amorphous Al₂O₃ with 7.2×10¹⁴ OH/cm², reaction Mo(CO)6 → Mo(CO)5* + CO at a full inhibitor layer of butylamine (bound by BuNH2 + OH* → C4H10N* + H2O; 3.6 per nm²), simulation cell cross-section 1.11 nm²; ωB97M-V//r2SCAN+rVV10 (remark: not checked against measurements; an unconfirmed saddle; one patch of a glass that a learned potential made; the slab has a lower form); E_TS − E(separated reactants): 0.72 eV; activation energy from the adsorbed state: 1.34 eV
clean ruthenium (0001) surface, reaction HfCl4 → HfCl3* + Cl* at a full inhibitor layer of pyridine (bound by pyridine → pyridine*; 2.5 per nm²), less one molecule per cell,, simulation cell cross-section 1.57 nm²; optB88-vdW//r2SCAN+rVV10 (remark: not checked against measurements; an unconfirmed saddle; the inhibitors move aside, over an unknown barrier); E_TS − E(separated reactants): -1.89 eV; activation energy from the adsorbed state: 0.81 eV; ΔE_TS, inhibited minus uninhibited surface, each at its best site: 0.36 eV
amorphous SiO₂ with 4.1×10¹⁴ OH/cm², reaction O-[C2H6ClSi]* + Hf(NMe2)4 → O-Hf(NMe2)3* + [C2H6ClSi]NMe2 (Hf(NMe2)4 = tetrakis(dimethylamido)hafnium) at a full inhibitor layer of dichlorodimethylsilane (bound by SiMe2Cl2 + H* → SiC2H6Cl* + HCl; 2.8 per nm²), simulation cell cross-section 1.45 nm²; optB88-vdW//r2SCAN+rVV10 (remark: not checked against measurements; an unconfirmed saddle; one patch of a glass that a learned potential made; the slab has a lower form); E_TS − E(separated reactants): 1.70 eV; activation energy from the adsorbed state: 2.62 eV
amorphous Si3N4 with 4.3 NH2 and 4.3 NH per nm², reaction Ru(dmbd)(CO)3 → RuC9H10O3(NH2)* (in which the surface's Si-N bond parts, with what it took from the surface in brackets; Ru(dmbd)(CO)3 = tricarbonyl(2,3-dimethylbutadiene)ruthenium) at a full inhibitor layer of acetic acid (bound by AcOH + NH2* → C2H3O2* + NH3; 4.3 per nm²), 1.16 nm² cell; HSE06-D3(BJ)//r2SCAN+rVV10 (remark: not checked against measurements; its edge-sharing tetrahedra may be unusually reactive; one patch of a glass that a learned potential made; the slab has a lower form); E_TS − E(separated reactants): 0.96 eV; activation energy from the adsorbed state: 1.66 eV; ΔE_TS, inhibited minus uninhibited surface, each at its best site: 0.05 eV; reaction energy with the products still adsorbed, referenced to the separated reactants: -0.59 eV
amorphous HfO₂ with 6.7×10¹⁴ OH/cm², reaction O-H* + HfCp2Cl2 → O-Hf(C5H5)2Cl* + HCl (HfCp2Cl2 = dichlorobis(cyclopentadienyl)hafnium) at a full inhibitor layer of butanethiol (bound by BuSH + OH* → C4H9S* + H2O; 3.3 per nm²), less one molecule per cell,, simulation cell cross-section 1.19 nm²; ωB97M-V//r2SCAN+rVV10 (remark: not checked against measurements; from a constrained structure, not a true saddle; one patch of a glass that a learned potential made); E_TS − E(separated reactants): -0.90 eV; activation energy from the adsorbed state: 0.05 eV; ΔE_TS, inhibited minus uninhibited surface, each at its best site: -0.29 eV
bare W(110), reaction MoCp2H2 → MoH(C5H5)2* + H* (MoCp2H2 = bis(cyclopentadienyl)dihydridomolybdenum) at a full inhibitor layer of bis(dimethylamino)dimethylsilane (bound by SiMe2(NMe2)2 → SiC4H12N* + C2H6N*; 1.3 per nm²), 1.48 nm² cell; rev-vdW-DF2//r2SCAN+rVV10 (remark: not checked against measurements; the inhibitors move aside, over an unknown barrier; the top may be a constrained point on the way into the layer); E_TS − E(separated reactants): 1.62 eV; ΔE_TS, inhibited minus uninhibited surface, each at its best site: 6.10 eV